DFT results

DFT-r2SCAN predicts that tetragonal (P42/nmc) HfO2 with Tm on 12.5% of the cation sites and compensating vacancies on 3.12% of the O sites (stress-free, one quasi-random Hf28Tm4O62 cell) (remark: not checked against measurements; the tetragonal cell is distorted, and is tetragonal only on average; nearer to cubic than to tetragonal; 4f levels left out) has a computed band gap Eg (counting any defect levels) of 4.76 eV.
PBE0-D3(BJ) on r2SCAN+rVV10 geometries predicts that one CO2 molecule in densified amorphous SiO2 (at one cell's lowest site, centred 2.48 Å from the nearest atom of the undisturbed glass, closest contact C to O 2.58 Å) (remark: not checked against measurements; the glass is a bond-switching model) has a solution energy E_sol (gas-phase reference, negative = bound) of 0.05 eV.